When monoclinic Cs₅RbCl₆ (P2/m) is calculated with DFT-PBE, the lowest optical phonon at the zone centre (negative if imaginary) is 25.03 cm⁻¹. When trigonal InAl₂Bi₃ (P3m1) is calculated with DFT-r2SCAN, the lowest optical phonon at the zone centre (negative if imaginary) is 27.94 cm⁻¹. When rhombohedral Al₂TeSe (R3m) is calculated with rev-vdW-DF2, the lowest optical phonon at the zone centre (negative if imaginary) is 56.25 cm⁻¹. When cubic Cd₄Te₃Se (P-43m) is calculated with PBE+D3(BJ), the lowest optical phonon at the zone centre (negative if imaginary) is 21.87 cm⁻¹. We ran MACE-MPA-0+D3(BJ) (machine-learned potential) on orthorhombic Zr₃GeO₈ (Cmmm) and found that its lowest optical phonon at the zone centre (negative if imaginary) is 63.59 cm⁻¹. We ran DFT-PBEsol on rhombohedral Sr₂BN₂Cl (R-3m) and found that its lowest optical phonon at the zone centre (negative if imaginary) is 53.87 cm⁻¹, its mean electronic relative permittivity is 3.494, its long-wavelength refractive index (mean over directions) is 1.869 and its birefringence (extraordinary less ordinary index) is 0.069. We ran DFT-r2SCAN on HfPd (Cmcm) and found that its lowest optical phonon at the zone centre (negative if imaginary) is 87.99 cm⁻¹. When Ba0.5Sr0.5TiO3 (alloy, Pm-3m) is measured, the electronic permittivity is 5.43 (298 K, square of refractive index, film deposited at 25% OMR, refractive index squared) and the refractive index is 2.37 (film, at 600 nm, 298 K). We ran DFT-PBEsol on BaSrTi2O6 (I4mm) (+3% uniaxial strain along [100]) and found that its lowest optical phonon at the zone centre (negative if imaginary) is -186.6 cm⁻¹, its mean electronic relative permittivity is 6.470 and its long-wavelength refractive index (mean over directions) is 2.544. When 2H-silver gallium oxide ((0001)-plane biaxial strain: -2.4%) is calculated with DFT-PBE, the lowest optical phonon at the zone centre (negative if imaginary) is 40.26 cm⁻¹. We ran SevenNet-l3i5 (machine-learned potential) on trigonal Al₃P₂As (P3m1) and found that its lowest optical phonon at the zone centre (negative if imaginary) is 79.19 cm⁻¹. When a sheet of BiTeCl (+1.6% uniaxial strain along a shortest lattice vector) is calculated with SevenNet-0 (machine-learned potential), the lowest optical phonon at the zone centre (negative if imaginary) is 54.49 cm⁻¹. We ran MACE-MPA-0+D3(BJ) (machine-learned potential) on Mg4AlNbO8 (I-4) and found that its lowest optical phonon at the zone centre (negative if imaginary) is 97.82 cm⁻¹. We ran PET-OMat-S (machine-learned potential) on rhombohedral YSc₂Al₂N₅ (R-3m) and found that its lowest optical phonon at the zone centre (negative if imaginary) is 91.55 cm⁻¹. We ran DFT-PBEsol on GeSiO4 (Cmmm) (+2.4% uniaxial strain along [001], other dimensions held) and found that its lowest optical phonon at the zone centre (negative if imaginary) is 194.5 cm⁻¹ and its mean electronic relative permittivity is 4.002. When 1T-HfSe2 (P-3m1) (+1.6% biaxial strain in the (0001) plane) is calculated with PET-OMAD-S+D3(BJ) (machine-learned potential), the lowest optical phonon at the zone centre (negative if imaginary) is 102.1 cm⁻¹. We ran DFT-PBEsol on cubic Cu₂NiAl (Fm-3m) and found that its lowest optical phonon at the zone centre (negative if imaginary) is 175.9 cm⁻¹. When tetragonal CoNiSi₄ (P4/mmm) (ε_biax = -4.5% in the (001) plane, all other strains zero) is calculated with SevenNet-0 (machine-learned potential), the lowest optical phonon at the zone centre (negative if imaginary) is 88.33 cm⁻¹. When tetragonal GeSc₂S₄ (I-4m2) is calculated with MACE-MPA-0 (machine-learned potential), the lowest optical phonon at the zone centre (negative if imaginary) is -59.88 cm⁻¹. We ran DFT (LDA) on tetragonal Sr₂AsF (P4/mmm) (ε_biax = -3% in the (001) plane, all other strains zero) and found that its lowest optical phonon at the zone centre (negative if imaginary) is -33.69 cm⁻¹. We ran DFT-r2SCAN on cubic calcium hexaboride (Pm-3m) (constrained to the LaB₆ lattice) (remark: doubtful: differences from other cells or methods may come from unequal k-meshes, smearings or other settings) and found that its lowest optical phonon at the zone centre (negative if imaginary) is 128.3 cm⁻¹. When tetragonal Mn₂GaAl₂Pb (P4mm) is calculated with PET-OMat-S (machine-learned potential), the lowest optical phonon at the zone centre (negative if imaginary) is 77.43 cm⁻¹. When trigonal Mo₂Se₃Te (P3m1) (ε_biax = +2.4% in the (0001) plane, all other strains zero) is calculated with PBE+D3(BJ), the lowest optical phonon at the zone centre (negative if imaginary) is 27.71 cm⁻¹. We ran r2SCAN+D3(BJ) on orthorhombic beryllium chloride (Ibam) (constrained to the BeBr₂ lattice) and found that its lowest optical phonon at the zone centre (negative if imaginary) is 43.37 cm⁻¹. When a two-dimensional (2D) nanosheet of platinum disulfide is calculated with rSCAN, the lowest optical phonon at the zone centre (negative if imaginary) is 297.6 cm⁻¹.